Relaxed structures from a DFT study of these cases:
- a Ga vacancy with added H near the interface of pseudomorphic Al0.25Ga0.75N on GaN(0001)
- a Ga vacancy near the interface of pseudomorphic Al0.25Ga0.75N on GaN(0001)

They can include metastable forms and reference structures, such as a clean host or a free molecule. Learned potentials proposed many of the starting structures, and made any amorphous part.

A periodic cell (Al20Ga139HN160, charge -2), relaxed in HSE06:
320
Lattice="12.7344 0 0 0 11.0283 0 0 0 25.7721" pbc="T T T"
N 3.18 1.84 0.668
N 6.364 1.841 0.712
N 9.548 1.839 0.666
N 12.732 1.842 0.711
N 1.587 4.596 0.712
N 4.773 4.594 0.713
N 7.954 4.596 0.7
N 11.143 4.595 0.709
N 3.179 7.357 0.714
N 6.364 7.354 0.659
N 9.547 7.356 0.7
N 12.732 7.355 0.667
N 1.591 10.11 0.712
N 4.769 10.11 0.714
N 7.958 10.111 0.712
N 11.139 10.11 0.71
Ga 1.593 0.923 1.329
Ga 4.768 0.924 1.329
Ga 7.961 0.923 1.327
Ga 11.134 0.923 1.327
Ga 3.18 3.673 1.33
Ga 6.367 3.679 1.336
Ga 9.546 3.674 1.321
Ga 12.73 3.678 1.341
Ga 1.583 6.438 1.329
Ga 4.779 6.438 1.324
Ga 7.952 6.437 1.318
Ga 11.141 6.438 1.321
Ga 3.18 9.192 1.343
Ga 6.365 9.184 1.323
Ga 9.548 9.189 1.335
Ga 12.731 9.187 1.328
N 1.591 0.921 3.29
N 4.771 0.922 3.29
N 7.958 0.922 3.288
N 11.139 0.921 3.288
N 3.181 3.675 3.29
N 6.365 3.678 3.294
N 9.548 3.676 3.284
N 12.732 3.677 3.297
N 1.587 6.435 3.29
N 4.775 6.436 3.287
N 7.955 6.436 3.283
N 11.142 6.436 3.285
N 3.181 9.192 3.299
N 6.364 9.189 3.286
N 9.549 9.191 3.293
N 12.732 9.19 3.289
Ga 3.181 1.839 3.93
Ga 6.365 1.839 3.924
Ga 9.549 1.84 3.925
Ga 12.732 1.838 3.925
Ga 1.59 4.597 3.925
Ga 4.773 4.597 3.923
Ga 7.958 4.598 3.921
Ga 11.138 4.597 3.921
Ga 3.182 7.352 3.925
Ga 6.366 7.353 3.925
Ga 9.548 7.352 3.921
Ga 12.731 7.353 3.927
Ga 1.588 10.111 3.926
Ga 4.775 10.111 3.925
Ga 7.956 10.11 3.922
Ga 11.14 10.111 3.923
N -0.001 1.838 5.88
N 3.182 1.839 5.884
N 6.365 1.839 5.879
N 9.55 1.839 5.879
N 1.591 4.596 5.881
N 4.773 4.596 5.88
N 7.958 4.596 5.877
N 11.141 4.596 5.877
N -0.001 7.353 5.881
N 3.182 7.353 5.881
N 6.366 7.353 5.88
N 9.549 7.353 5.877
N 1.59 10.111 5.882
N 4.774 10.11 5.881
N 7.957 10.11 5.878
N 11.142 10.11 5.879
Ga 1.589 0.919 6.524
Ga 4.774 0.919 6.522
Ga 7.957 0.92 6.519
Ga 11.141 0.92 6.521
Ga 3.182 3.677 6.522
Ga 6.366 3.677 6.52
Ga 9.549 3.678 6.519
Ga 12.732 3.677 6.521
Ga 1.59 6.434 6.522
Ga 4.774 6.434 6.521
Ga 7.958 6.434 6.519
Ga 11.14 6.434 6.519
Ga 3.182 9.191 6.523
Ga 6.366 9.191 6.521
Ga 9.549 9.191 6.52
Ga 12.732 9.191 6.522
N 1.591 0.919 8.475
N 4.774 0.919 8.473
N 7.958 0.92 8.468
N 11.142 0.92 8.47
N 0 3.676 8.473
N 3.182 3.676 8.472
N 6.366 3.676 8.472
N 9.55 3.676 8.467
N 1.592 6.433 8.472
N 4.774 6.434 8.471
N 7.958 6.434 8.467
N 11.142 6.434 8.468
N 0 9.191 8.472
N 3.182 9.191 8.476
N 6.366 9.191 8.471
N 9.55 9.192 8.471
Ga 3.183 1.838 9.119
Ga 6.367 1.837 9.119
Ga 9.55 1.839 9.116
Ga 12.732 1.837 9.121
Ga 1.592 4.596 9.12
Ga 4.774 4.596 9.117
Ga 7.96 4.597 9.117
Ga 11.14 4.596 9.117
Ga 3.183 7.351 9.12
Ga 6.369 7.352 9.118
Ga 9.55 7.351 9.118
Ga 12.733 7.353 9.117
Ga 1.589 10.109 9.122
Ga 4.776 10.11 9.12
Ga 7.957 10.112 9.118
Ga 11.143 10.111 9.119
N 0 1.835 11.069
N 3.183 1.837 11.066
N 6.367 1.834 11.064
N 9.55 1.837 11.058
N 1.594 4.596 11.069
N 4.77 4.597 11.063
N 7.962 4.596 11.059
N 11.142 4.596 11.059
N 3.184 7.349 11.069
N 0.002 7.353 11.06
N 6.37 7.351 11.062
N 9.553 7.35 11.059
N 1.589 10.11 11.072
N 4.777 10.11 11.069
N 7.955 10.114 11.063
N 11.147 10.112 11.064
Ga 1.592 0.92 11.721
Ga 4.776 0.921 11.722
Ga 7.962 0.923 11.723
Ga 11.137 0.92 11.723
Ga 3.184 3.675 11.721
Ga 6.369 3.678 11.707
Ga 9.551 3.675 11.722
Ga 12.73 3.678 11.709
Ga 1.588 6.435 11.721
Ga 4.78 6.433 11.716
Ga 7.966 6.43 11.729
Ga 11.143 6.433 11.722
Ga 3.184 9.189 11.71
Ga 6.371 9.188 11.717
Ga 9.55 9.189 11.708
Ga 12.73 9.186 11.724
N 0.004 3.675 13.647
N 6.357 3.675 13.629
N 9.547 9.201 13.63
N 1.622 0.933 13.674
N 4.745 0.932 13.672
N 7.988 0.943 13.672
N 11.114 0.937 13.67
N 3.182 3.638 13.672
N 9.561 3.641 13.654
N 1.565 6.449 13.672
N 4.807 6.45 13.666
N 7.935 6.448 13.663
N 11.181 6.444 13.654
N 3.184 9.187 13.651
N 6.368 9.156 13.666
N 12.732 9.153 13.674
Al 3.185 1.834 14.283
Ga 12.73 1.841 14.3
Ga 6.37 1.853 14.309
Al 9.552 1.851 14.294
Ga 1.589 4.593 14.299
Ga 4.787 4.589 14.298
Ga 11.137 4.599 14.301
Ga 3.188 7.348 14.302
Al 6.386 7.343 14.257
Al 12.725 7.345 14.294
Ga 1.59 10.102 14.301
Ga 4.779 10.105 14.301
Ga 7.97 10.11 14.301
Ga 11.129 10.104 14.311
Ga 7.959 4.596 14.357
Ga 9.552 7.355 14.357
N 3.181 1.829 16.175
N 9.572 1.825 16.178
N 7.905 4.418 16.203
N 4.799 4.566 16.248
N 11.178 4.578 16.246
N 0.036 7.343 16.177
N 6.323 7.378 16.15
N 9.685 7.489 16.202
N 7.995 10.101 16.249
N 6.338 1.836 16.256
N 0.013 1.884 16.251
N 1.568 4.573 16.251
N 3.202 7.376 16.253
N 1.63 10.087 16.253
N 4.747 10.072 16.252
N 11.139 10.13 16.256
H 7.163 6.895 16.5
Ga 7.974 0.937 16.845
Al 6.393 3.67 16.841
Ga 9.505 3.709 16.837
Al 12.725 3.688 16.848
Ga 11.098 6.458 16.837
Al 9.57 9.173 16.84
Ga 12.725 9.169 16.845
Ga 1.596 0.92 16.853
Ga 4.763 0.904 16.857
Ga 11.142 0.938 16.857
Ga 3.187 3.661 16.854
Ga 1.591 6.435 16.854
Ga 4.796 6.413 16.87
Al 3.188 9.178 16.851
Ga 6.393 9.188 16.868
N 0.001 3.679 18.745
N 6.354 3.663 18.746
N 3.181 9.187 18.747
N 9.556 9.207 18.745
N 1.622 0.937 18.814
N 4.734 0.932 18.818
N 7.99 0.94 18.813
N 11.115 0.944 18.821
N 3.18 3.637 18.815
N 9.552 3.638 18.811
N 1.561 6.451 18.816
N 4.801 6.451 18.821
N 11.179 6.453 18.81
N 0.001 9.153 18.812
N 6.362 9.159 18.82
N 7.905 6.465 19.009
Al 3.182 1.838 19.41
Ga 6.368 1.849 19.405
Al 9.548 1.851 19.401
Ga 12.73 1.852 19.409
Ga 1.582 4.592 19.408
Ga 4.792 4.589 19.409
Ga 7.948 4.638 19.355
Ga 11.133 4.601 19.395
Al 6.387 7.342 19.425
Ga 9.508 7.341 19.354
Al 12.723 7.348 19.401
Ga 3.184 7.355 19.413
Ga 1.594 10.102 19.406
Ga 4.77 10.102 19.414
Ga 7.972 10.102 19.405
Ga 11.13 10.105 19.405
N 3.178 1.841 21.306
N 9.55 1.835 21.303
N 0.001 7.354 21.302
N 6.325 7.376 21.339
N 0 1.88 21.376
N 6.359 1.87 21.376
N 1.556 4.578 21.376
N 4.802 4.578 21.379
N 7.921 4.551 21.384
N 11.173 4.578 21.372
N 3.172 7.392 21.379
N 9.57 7.406 21.383
N 1.621 10.093 21.375
N 4.732 10.097 21.38
N 7.987 10.093 21.377
N 11.113 10.098 21.376
Ga 7.95 6.439 21.882
Ga 1.595 0.925 21.966
Ga 4.764 0.926 21.967
Ga 7.964 0.925 21.961
Ga 11.132 0.926 21.962
Ga 3.181 3.672 21.966
Al 6.37 3.676 21.965
Ga 9.54 3.672 21.956
Al 12.727 3.682 21.966
Ga 1.577 6.44 21.965
Ga 4.773 6.441 21.976
Ga 11.139 6.444 21.956
Al 3.179 9.191 21.971
Ga 6.36 9.19 21.975
Al 9.551 9.188 21.964
Ga 12.729 9.181 21.962
N 1.623 0.94 23.932
N 4.735 0.941 23.934
N 7.99 0.943 23.931
N 11.107 0.942 23.931
N 3.177 3.637 23.933
N 9.551 3.637 23.931
N 6.357 3.675 23.872
N 12.732 3.678 23.868
N 1.553 6.454 23.933
N 4.799 6.452 23.942
N 7.919 6.456 23.904
N 11.177 6.453 23.931
N 3.179 9.192 23.872
N 6.362 9.16 23.942
N 9.548 9.199 23.871
N 12.732 9.152 23.931
Al 3.179 1.84 24.535
Ga 6.364 1.845 24.522
Al 9.548 1.843 24.531
Ga 12.73 1.845 24.522
Ga 1.583 4.595 24.523
Ga 4.775 4.593 24.525
Ga 7.952 4.604 24.5
Ga 11.142 4.596 24.518
Ga 3.178 7.358 24.527
Al 6.37 7.351 24.517
Ga 9.54 7.355 24.5
Al 12.728 7.353 24.532
Ga 1.591 10.108 24.523
Ga 4.767 10.11 24.526
Ga 7.961 10.112 24.523
Ga 11.134 10.109 24.521

A periodic cell (Al20Ga139HN160), relaxed in HSE06:
320
Lattice="12.7344 0 0 0 11.0283 0 0 0 25.7721" pbc="T T T"
N -0.001 1.841 0.714
N 3.183 1.839 0.67
N 6.366 1.842 0.714
N 9.55 1.839 0.67
N 1.589 4.595 0.715
N 4.776 4.595 0.713
N 7.956 4.596 0.711
N 11.143 4.595 0.714
N -0.001 7.354 0.67
N 3.183 7.356 0.714
N 6.367 7.353 0.666
N 9.549 7.355 0.71
N 1.593 10.109 0.714
N 4.772 10.109 0.714
N 7.96 10.109 0.713
N 11.14 10.109 0.714
Ga 1.595 0.923 1.337
Ga 4.77 0.923 1.337
Ga 7.963 0.923 1.336
Ga 11.137 0.923 1.337
Ga 3.183 3.672 1.337
Ga 6.367 3.678 1.349
Ga 9.549 3.672 1.336
Ga 1.586 6.437 1.337
Ga 4.78 6.438 1.336
Ga 7.953 6.437 1.335
Ga 11.146 6.438 1.335
Ga -0.001 9.186 1.337
Ga 6.366 9.185 1.335
Ga 9.55 9.191 1.348
Ga 12.733 3.677 1.35
Ga 3.183 9.191 1.35
N 1.592 0.921 3.294
N 4.772 0.921 3.294
N 7.96 0.921 3.293
N 11.139 0.921 3.294
N 3.182 3.675 3.294
N 6.366 3.677 3.301
N 9.549 3.675 3.293
N 12.733 3.677 3.302
N 1.589 6.435 3.294
N 4.776 6.435 3.293
N 7.956 6.435 3.292
N 11.143 6.435 3.293
N 3.182 9.191 3.302
N 6.366 9.188 3.292
N 9.549 9.191 3.301
N 12.733 9.189 3.294
Ga 3.182 1.838 3.934
Ga 6.366 1.838 3.93
Ga 9.55 1.839 3.933
Ga 12.733 1.838 3.93
Ga 1.591 4.596 3.93
Ga 4.774 4.596 3.93
Ga 7.959 4.596 3.93
Ga 11.14 4.596 3.93
Ga 3.182 7.352 3.93
Ga 6.366 7.353 3.933
Ga 9.549 7.352 3.929
Ga 12.733 7.353 3.933
Ga 1.589 10.11 3.93
Ga 4.775 10.11 3.93
Ga 7.957 10.11 3.929
Ga 11.142 10.11 3.93
N 3.182 1.838 5.888
N 6.366 1.838 5.886
N 9.55 1.838 5.888
N 12.733 1.838 5.887
N 1.591 4.595 5.886
N 4.774 4.595 5.886
N 7.958 4.595 5.886
N 11.141 4.595 5.886
N 3.182 7.352 5.886
N 6.366 7.352 5.888
N 9.549 7.352 5.886
N 12.733 7.352 5.888
N 1.59 10.109 5.887
N 4.774 10.109 5.886
N 7.957 10.109 5.886
N 11.142 10.109 5.886
Ga 1.59 0.918 6.523
Ga 4.774 0.919 6.522
Ga 7.957 0.919 6.521
Ga 11.141 0.919 6.523
Ga 3.182 3.676 6.522
Ga 6.366 3.676 6.522
Ga 9.549 3.676 6.523
Ga 12.733 3.676 6.522
Ga 1.59 6.433 6.522
Ga 4.773 6.433 6.522
Ga 7.958 6.433 6.522
Ga 11.141 6.433 6.522
Ga 3.182 9.19 6.522
Ga 6.366 9.191 6.522
Ga 9.549 9.19 6.522
Ga 12.733 9.191 6.523
N 1.59 0.918 8.479
N 4.774 0.918 8.477
N 7.957 0.919 8.476
N 11.141 0.918 8.478
N 3.181 3.675 8.477
N 6.366 3.675 8.48
N 9.549 3.676 8.478
N 12.733 3.675 8.48
N 1.59 6.432 8.478
N 4.773 6.433 8.478
N 7.957 6.432 8.477
N 11.14 6.432 8.478
N 3.181 9.19 8.48
N 6.365 9.19 8.477
N 9.549 9.189 8.479
N 12.733 9.19 8.478
Ga 3.182 1.837 9.113
Ga 6.365 1.835 9.114
Ga 9.549 1.837 9.112
Ga 12.733 1.836 9.116
Ga 1.591 4.595 9.115
Ga 4.772 4.594 9.113
Ga 7.958 4.596 9.116
Ga 11.14 4.595 9.114
Ga 3.181 7.351 9.114
Ga 6.366 7.352 9.111
Ga 9.549 7.35 9.114
Ga 12.732 7.352 9.113
Ga 1.589 10.109 9.116
Ga 4.774 10.109 9.114
Ga 7.957 10.11 9.113
Ga 11.142 10.109 9.115
N 3.181 1.837 11.067
N 6.365 1.833 11.071
N 9.549 1.836 11.066
N 12.733 1.834 11.073
N 1.592 4.595 11.072
N 4.77 4.593 11.068
N 7.959 4.596 11.074
N 11.139 4.594 11.07
N 3.181 7.349 11.071
N 9.548 7.348 11.071
N 6.366 7.351 11.066
N 12.732 7.351 11.067
N 1.588 10.108 11.074
N 4.775 10.11 11.07
N 7.956 10.111 11.068
N 11.144 10.109 11.072
Ga 1.592 0.918 11.711
Ga 4.771 0.918 11.711
Ga 7.959 0.919 11.71
Ga 11.139 0.918 11.711
Ga 3.181 3.672 11.71
Ga 6.363 3.673 11.695
Ga 9.551 3.671 11.707
Ga 12.733 3.675 11.699
Ga 1.587 6.433 11.711
Ga 4.774 6.431 11.704
Ga 7.955 6.436 11.71
Ga 11.142 6.432 11.709
Ga 3.183 9.189 11.701
Ga 6.366 9.19 11.705
Ga 9.548 9.19 11.698
Ga 12.732 9.186 11.712
N 6.363 3.674 13.644
N 12.733 3.674 13.648
N 3.184 9.188 13.65
N 9.546 9.192 13.642
N 1.62 0.933 13.672
N 4.743 0.935 13.671
N 7.987 0.938 13.672
N 11.111 0.935 13.672
N 3.18 3.639 13.671
N 9.55 3.639 13.668
N 1.559 6.449 13.671
N 4.801 6.444 13.661
N 7.927 6.449 13.678
N 11.171 6.444 13.665
N 6.368 9.161 13.661
N 12.731 9.154 13.674
Ga -0.001 1.838 14.288
Al 3.182 1.836 14.274
Ga 6.364 1.837 14.286
Al 9.55 1.836 14.273
Ga 1.588 4.594 14.287
Ga 4.774 4.594 14.286
Ga 7.955 4.595 14.265
Ga 11.143 4.594 14.286
Ga 3.185 7.35 14.287
Al 6.364 7.355 14.271
Ga 9.543 7.351 14.303
Al 12.728 7.35 14.273
Ga 1.592 10.105 14.29
Ga 4.776 10.104 14.292
Ga 7.96 10.107 14.289
Ga 11.136 10.105 14.293
N 6.212 7.436 16.129
N 3.18 1.84 16.171
N 9.551 1.838 16.17
N 0.003 1.876 16.246
N 6.363 1.869 16.245
N 7.923 4.496 16.221
N 1.559 4.576 16.246
N 4.798 4.572 16.246
N 11.177 4.573 16.245
N 0.012 7.353 16.172
N 3.17 7.385 16.245
N 9.713 7.474 16.204
N 1.623 10.091 16.247
N 4.74 10.105 16.248
N 7.99 10.098 16.247
N 11.123 10.111 16.249
H 7.934 5.466 16.548
Al 0.003 3.674 16.847
Al 3.187 9.191 16.846
Ga 1.598 0.922 16.85
Ga 4.764 0.926 16.852
Ga 7.965 0.925 16.851
Ga 11.139 0.932 16.852
Ga 3.177 3.666 16.852
Al 6.337 3.658 16.856
Ga 9.572 3.656 16.858
Ga 1.585 6.428 16.859
Ga 4.788 6.424 16.866
Ga 11.148 6.423 16.866
Ga 6.378 9.182 16.861
Al 9.55 9.208 16.858
Ga 12.732 9.185 16.851
N 0 3.678 18.74
N 6.361 3.675 18.741
N 3.183 9.191 18.74
N 9.553 9.204 18.747
N 1.623 0.939 18.808
N 4.74 0.943 18.809
N 7.991 0.942 18.809
N 11.111 0.943 18.81
N 3.181 3.64 18.809
N 9.554 3.637 18.808
N 11.184 6.449 18.815
N 1.559 6.451 18.812
N 4.798 6.45 18.814
N 0 9.154 18.809
N 6.364 9.167 18.813
N 7.931 6.457 18.967
Ga 0.001 1.848 19.414
Al 3.181 1.84 19.413
Ga 6.366 1.845 19.416
Al 9.551 1.838 19.414
Ga 1.584 4.591 19.417
Ga 4.779 4.593 19.418
Ga 7.953 4.59 19.398
Ga 11.15 4.593 19.418
Al 0.002 7.355 19.415
Ga 3.18 7.363 19.416
Al 6.357 7.364 19.394
Ga 9.555 7.367 19.389
Ga 1.598 10.107 19.412
Ga 4.765 10.111 19.413
Ga 7.965 10.109 19.417
Ga 11.139 10.111 19.415
N 3.182 1.841 21.302
N 9.551 1.839 21.303
N 0.002 7.355 21.303
N 6.356 7.36 21.303
N 0.001 1.878 21.372
N 6.365 1.876 21.372
N 1.558 4.578 21.373
N 4.805 4.577 21.374
N 7.927 4.57 21.374
N 11.175 4.577 21.374
N 3.18 7.392 21.373
N 9.56 7.397 21.373
N 1.624 10.093 21.371
N 4.74 10.095 21.372
N 7.99 10.095 21.374
N 11.113 10.096 21.372
Ga 1.599 0.925 21.975
Ga 4.765 0.926 21.976
Ga 7.966 0.927 21.976
Ga 11.136 0.926 21.976
Al 0 3.677 21.978
Ga 3.181 3.669 21.977
Al 6.364 3.676 21.976
Ga 9.552 3.668 21.975
Ga 1.583 6.439 21.977
Ga 4.779 6.439 21.974
Ga 7.952 6.443 21.951
Ga 11.152 6.44 21.973
Ga 0 9.184 21.975
Al 3.182 9.193 21.976
Ga 6.365 9.188 21.974
Al 9.553 9.196 21.974
N 1.625 0.94 23.932
N 4.74 0.941 23.932
N 7.992 0.941 23.932
N 11.108 0.941 23.932
N 3.182 3.638 23.933
N 9.55 3.638 23.932
N -0.001 3.678 23.87
N 6.365 3.678 23.869
N 1.557 6.454 23.933
N 4.808 6.454 23.931
N 7.924 6.455 23.92
N 11.177 6.454 23.931
N 0 9.152 23.932
N 3.182 9.192 23.869
N 6.366 9.154 23.931
N 9.55 9.193 23.868
Ga -0.001 1.845 24.534
Al 3.183 1.84 24.543
Ga 6.366 1.845 24.533
Al 9.55 1.84 24.543
Ga 1.587 4.594 24.534
Ga 4.779 4.594 24.533
Ga 7.954 4.598 24.528
Ga 11.146 4.595 24.533
Al -0.001 7.354 24.543
Ga 3.183 7.359 24.533
Al 6.368 7.353 24.537
Ga 9.548 7.358 24.527
Ga 1.595 10.108 24.534
Ga 4.77 10.109 24.533
Ga 7.963 10.109 24.532
Ga 11.138 10.108 24.533

A periodic cell (Al20Ga139HN160, charge -1, net moment 1 μB), relaxed in HSE06:
320
Lattice="12.7344 0 0 0 11.0283 0 0 0 25.7721" pbc="T T T"
N -0.001 1.843 0.715
N 3.182 1.84 0.671
N 6.366 1.842 0.714
N 9.55 1.84 0.67
N 1.588 4.596 0.715
N 4.775 4.595 0.715
N 7.956 4.597 0.707
N 11.144 4.596 0.714
N -0.001 7.355 0.672
N 3.181 7.357 0.717
N 6.366 7.354 0.665
N 9.549 7.356 0.709
N 1.592 10.111 0.716
N 4.771 10.111 0.717
N 7.96 10.111 0.716
N 11.141 10.111 0.716
Ga 1.595 0.924 1.335
Ga 4.77 0.924 1.334
Ga 7.963 0.924 1.333
Ga 11.136 0.924 1.334
Ga 3.182 3.673 1.334
Ga 6.368 3.679 1.343
Ga 9.548 3.674 1.329
Ga 12.732 3.678 1.347
Ga 1.585 6.438 1.335
Ga 4.78 6.438 1.331
Ga 7.953 6.438 1.327
Ga 11.144 6.438 1.33
Ga 3.182 9.192 1.348
Ga 6.366 9.185 1.331
Ga 9.549 9.191 1.343
Ga 12.733 9.187 1.335
N 1.592 0.921 3.294
N 4.772 0.922 3.293
N 7.96 0.922 3.293
N 11.139 0.921 3.293
N 3.182 3.675 3.294
N 6.366 3.678 3.299
N 9.549 3.676 3.291
N 12.733 3.677 3.302
N 1.588 6.435 3.294
N 4.776 6.436 3.292
N 7.956 6.436 3.29
N 11.143 6.436 3.291
N 3.182 9.192 3.303
N 6.365 9.189 3.292
N 9.55 9.191 3.3
N 12.733 9.189 3.294
Ga 3.182 1.839 3.932
Ga 6.366 1.839 3.927
Ga 9.549 1.84 3.93
Ga 12.733 1.838 3.929
Ga 1.591 4.596 3.928
Ga 4.774 4.597 3.926
Ga 7.959 4.597 3.926
Ga 11.14 4.597 3.927
Ga 3.183 7.352 3.928
Ga 6.366 7.353 3.93
Ga 9.549 7.352 3.926
Ga 12.732 7.353 3.931
Ga 1.589 10.111 3.93
Ga 4.776 10.111 3.928
Ga 7.957 10.111 3.926
Ga 11.142 10.111 3.928
N -0.001 1.838 5.886
N 3.182 1.838 5.887
N 6.366 1.838 5.883
N 9.55 1.838 5.886
N 1.59 4.596 5.885
N 4.773 4.596 5.884
N 7.958 4.596 5.883
N 11.141 4.596 5.884
N 3.182 7.352 5.885
N 6.366 7.353 5.886
N 9.55 7.352 5.884
N 12.733 7.353 5.887
N 1.59 10.11 5.886
N 4.774 10.11 5.885
N 7.957 10.109 5.884
N 11.142 10.11 5.885
Ga 1.59 0.919 6.524
Ga 4.774 0.919 6.522
Ga 7.957 0.919 6.52
Ga 11.141 0.919 6.523
Ga 3.182 3.676 6.521
Ga 6.366 3.676 6.52
Ga 9.549 3.677 6.521
Ga 12.733 3.676 6.522
Ga 1.59 6.433 6.522
Ga 4.774 6.433 6.521
Ga 7.958 6.433 6.521
Ga 11.14 6.433 6.522
Ga 3.182 9.191 6.522
Ga 6.366 9.191 6.522
Ga 9.549 9.19 6.522
Ga 12.733 9.191 6.524
N 1.59 0.918 8.478
N 4.774 0.919 8.475
N 7.958 0.919 8.473
N 11.142 0.918 8.476
N -0.001 3.675 8.478
N 3.18 3.675 8.474
N 6.366 3.675 8.475
N 9.55 3.676 8.474
N 1.59 6.432 8.476
N 4.773 6.433 8.475
N 7.958 6.433 8.474
N 11.141 6.433 8.476
N -0.001 9.19 8.478
N 3.181 9.19 8.478
N 6.366 9.191 8.476
N 9.55 9.19 8.478
Ga 3.182 1.837 9.116
Ga 6.366 1.836 9.116
Ga 9.549 1.837 9.114
Ga 12.733 1.836 9.119
Ga 1.591 4.594 9.118
Ga 4.772 4.593 9.112
Ga 7.959 4.594 9.115
Ga 11.14 4.595 9.116
Ga 3.181 7.351 9.115
Ga 6.367 7.351 9.113
Ga 9.549 7.35 9.117
Ga 12.733 7.351 9.115
Ga 1.589 10.109 9.119
Ga 4.774 10.11 9.115
Ga 7.958 10.111 9.115
Ga 11.142 10.109 9.118
N -0.001 1.833 11.072
N 3.182 1.836 11.066
N 6.366 1.832 11.066
N 9.55 1.836 11.062
N 1.593 4.595 11.071
N 4.769 4.592 11.061
N 7.96 4.593 11.063
N 11.141 4.596 11.066
N 3.179 7.349 11.067
N 9.55 7.348 11.071
N -0.001 7.351 11.066
N 6.366 7.35 11.064
N 1.589 10.108 11.073
N 4.774 10.111 11.068
N 7.958 10.112 11.068
N 11.145 10.109 11.072
Ga 1.593 0.919 11.716
Ga 4.774 0.92 11.717
Ga 7.96 0.923 11.719
Ga 11.137 0.92 11.717
Ga 3.183 3.672 11.716
Ga 6.366 3.674 11.702
Ga 9.55 3.673 11.717
Ga 12.732 3.675 11.705
Ga 1.588 6.432 11.715
Ga 4.771 6.428 11.7
Ga 7.957 6.425 11.714
Ga 11.144 6.431 11.714
Ga 3.184 9.188 11.705
Ga 6.367 9.192 11.703
Ga 9.549 9.189 11.704
Ga 12.733 9.186 11.717
N 0 3.673 13.648
N 6.357 3.673 13.629
N 9.55 9.188 13.647
N 1.621 0.931 13.673
N 4.744 0.933 13.671
N 7.988 0.938 13.674
N 11.113 0.933 13.671
N 3.18 3.637 13.671
N 9.559 3.638 13.655
N 1.561 6.447 13.672
N 4.798 6.442 13.652
N 7.929 6.445 13.669
N 11.172 6.449 13.668
N 0 9.152 13.674
N 3.185 9.184 13.651
N 6.369 9.161 13.655
Al 6.368 7.345 14.216
Al 3.184 1.834 14.28
Ga 6.367 1.85 14.305
Al 9.551 1.845 14.289
Ga 12.732 1.837 14.295
Ga 1.589 4.589 14.296
Ga 4.782 4.587 14.292
Ga 7.954 4.581 14.348
Ga 11.136 4.588 14.296
Ga 3.186 7.346 14.296
Ga 9.541 7.343 14.279
Al 12.733 7.347 14.28
Ga 1.595 10.103 14.296
Ga 4.777 10.107 14.295
Ga 7.961 10.111 14.294
Ga 11.14 10.107 14.296
N 6.154 7.478 16.088
N 3.177 1.832 16.172
N 9.572 1.817 16.175
N 0.004 1.868 16.248
N 7.922 4.448 16.204
N 1.56 4.571 16.25
N 4.799 4.566 16.244
N 11.178 4.573 16.245
N 0.003 7.348 16.172
N 9.616 7.427 16.226
N 4.739 10.089 16.25
N 7.993 10.095 16.249
N 11.121 10.086 16.249
N 6.344 1.848 16.253
N 3.178 7.376 16.251
N 1.625 10.085 16.25
H 8.814 6.894 16.587
Ga 7.969 0.944 16.849
Al 6.4 3.687 16.84
Ga 9.508 3.692 16.843
Al 12.728 3.671 16.85
Ga 1.598 0.919 16.855
Ga 4.762 0.922 16.86
Ga 11.137 0.922 16.857
Ga 3.185 3.661 16.855
Ga 1.581 6.429 16.856
Ga 4.768 6.396 16.884
Ga 11.166 6.417 16.866
Ga 0.002 9.175 16.857
Al 3.186 9.18 16.853
Ga 6.38 9.222 16.891
Al 9.553 9.216 16.869
N 0.001 3.677 18.743
N 6.361 3.673 18.742
N 3.184 9.189 18.745
N 9.556 9.203 18.75
N 1.624 0.937 18.813
N 4.737 0.938 18.817
N 7.992 0.941 18.811
N 11.114 0.938 18.816
N 3.182 3.639 18.813
N 9.555 3.638 18.809
N 1.559 6.453 18.813
N 4.804 6.452 18.822
N 11.181 6.455 18.813
N 0.003 9.153 18.814
N 6.364 9.166 18.826
N 7.927 6.481 18.936
Al 3.183 1.841 19.414
Ga 12.732 1.849 19.413
Ga 6.37 1.857 19.409
Al 9.549 1.85 19.407
Ga 1.584 4.591 19.413
Ga 4.794 4.588 19.415
Ga 11.137 4.593 19.408
Ga 7.953 4.652 19.353
Al 6.4 7.341 19.411
Ga 9.516 7.346 19.403
Ga 3.186 7.358 19.419
Al 12.731 7.351 19.416
Ga 1.599 10.105 19.415
Ga 4.767 10.109 19.422
Ga 7.97 10.11 19.421
Ga 11.136 10.107 19.419
N 3.18 1.842 21.306
N 9.553 1.838 21.303
N 0.003 7.355 21.308
N 6.34 7.371 21.325
N 0.001 1.879 21.375
N 6.364 1.874 21.375
N 1.558 4.579 21.375
N 4.805 4.579 21.379
N 7.925 4.565 21.373
N 11.176 4.58 21.374
N 3.177 7.393 21.378
N 9.571 7.405 21.394
N 1.623 10.094 21.376
N 4.736 10.098 21.381
N 7.991 10.095 21.382
N 11.114 10.097 21.38
Ga 7.95 6.439 21.919
Ga 1.598 0.927 21.973
Ga 4.767 0.929 21.973
Ga 7.966 0.928 21.97
Ga 11.133 0.929 21.972
Ga 3.184 3.672 21.973
Al 6.374 3.681 21.967
Ga 9.541 3.675 21.961
Al 12.731 3.681 21.973
Ga 1.582 6.44 21.974
Ga 4.78 6.442 21.976
Ga 11.147 6.442 21.973
Al 3.182 9.192 21.977
Ga 6.363 9.186 21.978
Al 9.554 9.192 21.979
Ga 12.733 9.183 21.974
N 1.625 0.941 23.934
N 4.738 0.942 23.935
N 7.992 0.944 23.934
N 11.108 0.942 23.934
N 3.18 3.638 23.935
N 9.552 3.638 23.931
N 0 3.678 23.871
N 6.363 3.677 23.87
N 1.556 6.455 23.936
N 4.804 6.454 23.94
N 7.922 6.457 23.916
N 11.179 6.454 23.938
N -0.001 9.153 23.936
N 3.181 9.193 23.874
N 6.365 9.159 23.941
N 9.55 9.199 23.877
Al 3.182 1.841 24.54
Ga 6.366 1.848 24.528
Al 9.55 1.844 24.537
Ga 12.733 1.846 24.529
Ga 1.586 4.595 24.53
Ga 4.779 4.594 24.529
Ga 7.954 4.601 24.514
Ga 11.144 4.595 24.527
Ga 3.182 7.359 24.532
Al 6.37 7.353 24.529
Ga 9.544 7.357 24.516
Al 12.732 7.354 24.541
Ga 1.594 10.109 24.531
Ga 4.77 10.111 24.532
Ga 7.962 10.113 24.531
Ga 11.137 10.111 24.531
